Crystal	Space group	Case	Functional	Result	expt.
Mg2ZnO3	P-3m1	-2.4% biaxial strain in the (0001) plane	DFT-PBE	mean clamped-ion dielectric constant 3.670; zero-frequency electronic refractive index (directional average) 1.916; birefringence (n_e − n_o) 0.003	-
6H-SiC	-	(0001) plane strained biaxially by +4.5%	GLLB-SC	average electron effective mass 0.42 mₑ	unstrained SiC (6H, P63mc): electron mass 0.69 m_e
Ag₂Cl	P-3m1	-	PBE+SOC	N(E) within ~0.2 eV of E_F 0.160 states/eV per atom; Fermi velocity averaged over the Fermi surface 9.220 10⁵ m/s	-
Mo3Te	Fm-3m	-	PET-OMat-S (machine-learned potential)	polycrystalline longitudinal sound velocity 4.528 km/s; polycrystalline transverse sound velocity 1.570 km/s; Θ_D (elastic) 207.2 K	-